DFT results

* hexagonal Zn$_6$Au$_4$Sr (P$\bar{6}$m2), neutral antisite Zn on the Au sublattice (Zn$_{\mathrm{Au}}$) (8-fold site), 33-atom cell: HISS DOS within ~0.4 eV of E$_F$ 0.315 states/eV per atom
* Ga6AlP5As2 (Cm), neutral P vacancy (site 5 of 5), 42-atom cell, from the pure elements: DFT (r2SCAN) formation energy E$_f$ 4.27 eV
* orthorhombic BiScO$_3$ (Pnma), (100) face, 5.8 Å film: hybrid DFT (HSE06) computed band gap E$_g$ 3.41 eV
* La$_3$Ba, (11$\bar{2}$0)-cut slab, about 11 Å thick: DFT (PBEsol) DOS within ~0.2 eV of E$_F$ 1.743 states/eV per atom
* hexagonal Pd$_6$LaSi$_4$ (P$\bar{6}$m2), Ge on the Si site (Ge$_{\mathrm{Si}}$) (9-fold site), 1 in 12: DFT (r2SCAN) DOS within ~0.4 eV of E$_F$ 0.421 states/eV per atom
* orthorhombic PtIr$_5$Sc$_6$ (Cmmm), (010) face, 13.3 Å film: DFT (LDA) workfunction 3.82 eV
* monoclinic MnTi$_3$O$_8$ (Cm): r²SCAN+rVV10 highest spin magnetic moment among all atomic sites 2.500 μB
* monoclinic Hf$_5$ScC$_6$ (C2/m): DFT (r2SCAN) DOS within ~0.4 eV of E$_F$ 0.215 states/eV per atom